Computed values

- pristine Cu(111), reaction Ru(dmpd)2 → Ru(dmpd)* + dmpd* (Ru(dmpd)2 = bis(2,4-dimethylpentadienyl)ruthenium) at a full inhibitor layer of butanethiol (bound by BuSH → C4H9S* + ½ H2; 6.1 per nm²), surface cell area 1.48 nm²: r2SCAN+rVV10 (remark: not checked against measurements; a surface atom is drawn up, over an unknown barrier; from a constrained structure, not a true saddle) TS energy relative to separated reactants 4.12 eV, activation energy from the adsorbed state 4.54 eV, TS energy on the inhibited surface relative to that on the uninhibited surface, each at its best site 3.83 eV
- clean TiN (100) facet, reaction [C6H6N]* + GaMe3 → Me* + [C6H6N]GaMe2 (GaMe3 = trimethylgallium) at a full inhibitor layer of aniline (bound by aniline → C6H6N* + ½ H2; 4.5 per nm²), less one molecule per cell,, surface cell area 1.78 nm²: r2SCAN+rVV10 (remark: not checked against measurements) TS energy relative to separated reactants 0.10 eV, activation energy from the adsorbed state 0.92 eV, reaction energy with the products still adsorbed, referenced to the separated reactants 0.07 eV, energy of the separated products relative to the separated reactants 1.42 eV
- (0001)-oriented wurtzite ZnO with a hydroxyl-terminated surface carrying 5.6 bridged OH groups/nm², reaction O-H* + HfCp(NMe2)3 → O-Hf(C5H5)(NMe2)2* + HNMe2 (HfCp(NMe2)3 = (cyclopentadienyl)tris(dimethylamido)hafnium), surface cell area 1.08 nm²: optB88-vdW//r2SCAN+rVV10 (remark: r2SCAN+rVV10 missed its lab check on barriers; a lower path may exist; other bonds change too; the polar slab has an unscreened field) TS energy relative to separated reactants -2.09 eV
- methylated amorphous SiO₂ as a model for SiOCH, with 2.8 Si–CH₃ nm⁻² and 1.4 OH nm⁻², reaction O-H* + Ir(MeCp)(chd) → O-Ir(chd)* + MeCpH (Ir(MeCp)(chd) = (1,3-cyclohexadiene)(methylcyclopentadienyl)iridium) at a full inhibitor layer of (dimethylamino)trimethylsilane (bound by SiMe3(NMe2) + H* → SiC3H9* + C2H7N; 0.7 per nm²), surface cell area 1.45 nm²: optB88-vdW//r2SCAN+rVV10 (remark: not checked against measurements; one patch of a glass that a learned potential made; the slab may have a lower form) TS energy relative to separated reactants 0.78 eV, activation energy from the adsorbed state 1.67 eV, TS energy on the inhibited surface relative to that on the uninhibited surface, each at its best site 0.36 eV, reaction energy with the products still adsorbed, referenced to the separated reactants 0.03 eV, energy of the separated products relative to the separated reactants 1.28 eV